Ti3MoN2 [Imm2], +3% uniaxial strain along [001]
functional: DFT-PBEsol
density of states within about 0.2 eV of the Fermi energy: 0.684 states/eV per atom
strain energy per atom: 7.318 meV per atom
uniaxial normal stress (compression negative): 6.682 GPa

NbWTe4 [P-6m2], +3% uniaxial strain along [1-100], other dimensions held
functional: rev-vdW-DF2
density of states within about 0.2 eV of the Fermi energy: 0.566 states/eV per atom
strain energy per atom: 7.625 meV per atom
uniaxial normal stress (compression negative): 3.205 GPa

LaMg3 [Fm-3m]
functional: DFT-PBEsol
density of states within about 0.2 eV of the Fermi energy: 0.520 states/eV per atom
average vF: 5.412 10⁵ m/s
Drude plasma energy ħω_p averaged over directions: 4.075 eV
orientation-averaged ρλ product: 16.63 10⁻¹⁶ Ω m²

RuIrSi4 [R-3m]
functional: DFT-PBEsol
density of states within about 0.2 eV of the Fermi energy: 0.544 states/eV per atom

MoRh [R-3m], +2% biaxial strain in the (0001) plane
functional: WC
density of states within about 0.2 eV of the Fermi energy: 0.917 states/eV per atom
average vF: 5.884 10⁵ m/s

AgCu5Sn2 [Pm], +1.5% uniaxial strain along [100]
functional: DFT (LDA)
density of states within about 0.2 eV of the Fermi energy: 0.263 states/eV per atom
strain energy per atom: 0.487 meV per atom
uniaxial normal stress (compression negative): 0.882 GPa

ZrMoN2 [P-3m1]
functional: PW91
density of states within about 0.2 eV of the Fermi energy: 0.312 states/eV per atom
average vF: 3.627 10⁵ m/s

SnCdSeTe [P4/mmm]
functional: DFT-PBE
density of states within about 0.2 eV of the Fermi energy: 0.220 states/eV per atom
average vF: 6.649 10⁵ m/s

α-AuO2F6
functional: PBEsol+D3(BJ)
remark: doubtful: the average over energy may be far from the value at the Fermi level itself, and can even change the other way
density of states within about 0.2 eV of the Fermi energy: 0.936 states/eV per atom

ordered Sr0.5Ca0.5CuSe2 [P4/mmm]
functional: PBE+D3
density of states within about 0.2 eV of the Fermi energy: 0.315 states/eV per atom

V5CN4 [R-3m], +2% biaxial strain in the (11-20) plane
functional: DFT-r2SCAN
density of states within about 0.2 eV of the Fermi energy: 0.760 states/eV per atom
strain energy per atom: 13.30 meV per atom
average in-plane stress (tensile positive): 11.78 GPa

PtSiCSn [R3m], on the lattice of PbSiCSn
functional: rev-vdW-DF2
remark: doubtful
density of states within about 0.2 eV of the Fermi energy: 0.288 states/eV per atom